Calculated properties

With vdW-DF-cx, we obtain for AgBr4Cu3 (space group P-43m) a V/N of 24.4 A^3/atom. With rVV10, we obtain for ZrMoTe4 (space group P21/m) a density of states N(E) averaged over approximately E_F ± 0.4 eV of 0.453 states/eV per atom. Calculations on In2Sb3 (space group P-3m1) with DFT (PBE) yield a lattice parameter a of 4.521 Å, a lattice parameter c of 8.706 Å, a density of 6.410 g cm⁻³, an average nearest-neighbor distance of 3.094 Å and a shortest interatomic distance d_min of 3.079 Å. Calculations on a slab model of the (110) surface of BCV2 (thickness ≈ 8 Å, indexed as {100} in the underlying cubic cell, Nb substituted for the outermost V) with DFT (PBEsol) yield a density of states N(E) averaged over approximately E_F ± 0.2 eV of 0.371 states/eV per atom. Calculations on a (001)-oriented surface of tetragonal F2Sn (film thickness 10.2 Å) with PET-MAD-S 1.6 (machine-learned potential) yield an E_surf of 0.18 J/m^2. With PET-MAD-S 1.6 (machine-learned potential), we obtain for a (0001)-oriented surface of GeSiTa (space group P3_212) (film thickness 4.4 Å) an E_surf of 2.01 J/m^2. Calculations on C_N (site 1 of 2) in β-N4Si3 (site fraction 1/16) with DFT (PBEsol) yield a substitution energy E_sub of 3.83 eV. Calculations on N3NbTa2 (space group P-6) with DFT (PBE) yield a density of states N(E) averaged over approximately E_F ± 0.4 eV of 0.116 states/eV per atom. Calculations on a neutral In-on-La antisite in LaIn2N3 (space group P-3m1) (24-atom cell, from the pure elements) with DFT (PBEsol) yield an E_f of 3.02 eV. Calculations on C2SiW (space group R3m) with DFT (PBE) yield a lattice parameter a of 3.109 Å and a lattice parameter c of 16.88 Å. With DFT (PBEsol), we obtain for a (100)-oriented surface of ClFeO3Sr2 (space group P4/nmm) (film thickness 9.7 Å) (remark: not the ground state) an E_surf of 0.82 J/m^2. With PBE+D3(BJ), we obtain for S_W[0] (site 1 of 3) in S7SeTaW3 (space group P3m1) (supercell of 36 atoms) a density of states N(E) averaged over approximately E_F ± 0.4 eV of 0.267 states/eV per atom. With DFT (PBE), we obtain for a (010)-oriented surface of CrGe2Si2W (space group Amm2) (film thickness 4.6 Å) (remark: doubtful) an E_surf of 1.70 J/m^2. Calculations on a (0001) film of MgTiO3 (about 9 Å thick) with r2SCAN+rVV10 yield a valence band maximum below the vacuum level of 6.35 eV. Calculations on the (010) surface of SrCaH4 (space group Pmc21) (20.8 Å film) with DFT (PBEsol) yield a CBM depth below vacuum of 1.10 eV. With RPBE, we obtain for a (10-10)-oriented surface of AlN (film thickness 16.2 Å) a valence band maximum below the vacuum level of 5.51 eV. As measured, AlN (P63mc) has an ionisation energy of 9.5 eV (air-exposed epitaxial film, unchanged after sputter and anneal, synchrotron ARUPS). With DFT (PBEsol), we obtain for a (100)-oriented surface of Cu2O3Sr (space group Cmmm) (film thickness 3.9 Å) a CBM depth below vacuum of 4.48 eV. With DFT (PBEsol), we obtain for Mo_Ti in C54 Si2Ti (site fraction 1/12) a lattice parameter a of 4.751 Å, a lattice parameter b of 8.165 Å, a lattice parameter c of 8.492 Å, an average distance from the dopant site to its 10 nearest neighbors of 2.658 Å and a relative change in volume per atom of -0.466 %. Calculations on a 2D sheet of AsBrTa (space group R3m) (1 monolayer) with DFT (r2SCAN) (remark: doubtful) yield a work function Φ of 3.99 eV. With DFT (r2SCAN), we obtain for a (010)-oriented surface of As3Ga2In (space group Imm2) (film thickness 12.5 Å) a CBM depth below vacuum of 4.11 eV. Calculations on a slab model of the (001) surface of MnSe2 (thickness ~9 Å, Te replacing the outermost Se atoms) with DFT (PBEsol) yield a density of states N(E) averaged over approximately E_F ± 0.2 eV of 0.646 states/eV per atom, a near-E_F spin polarization of -27.93 % and a maximum local spin moment of 3.384 μ_B. With PET-OMat-S (machine-learned potential), we obtain for InN2Sc (space group C2/m) (remark: without LO-TO splitting) a highest Γ-point phonon frequency of 559 1/cm. With DFT (r2SCAN), we obtain for a (001)-oriented surface of B1 CNb (film thickness 13.4 Å) a density of states N(E) averaged over approximately E_F ± 0.2 eV of 0.320 states/eV per atom. With DFT (LDA), we obtain for a sheet of ZrSnS2Se2 (space group P2/m) (2 layers) a cleavage energy E_cl of 0.26 J/m^2.